First-principles data

Formula; System; Theory; Remark; lg(r_net / s⁻¹) per site, competing pathways excluded, T = 150 °C; lg(r_net / s⁻¹) per site, competing pathways excluded, T = 250 °C; lg(r_net / s⁻¹) per site, competing pathways excluded, T = 350 °C
non-crystalline HfO2 with 6.7 surface OH groups per square nanometer; "reaction O-H* + GaMe3 → O-GaMe2* + CH4 (GaMe3 = trimethylgallium) at a full inhibitor layer of (dimethylamino)trimethylsilane (bound by SiMe3(NMe2) + H* → SiC3H9* + C2H7N; 2.5 per nm²), 1.19 nm² cell, gas at 10 Pa"; transition-state theory on r²SCAN+rVV10; "not checked against measurements; one patch of a glass that a learned potential made; with estimated vibrations"; -0.8; -1.3; -1.6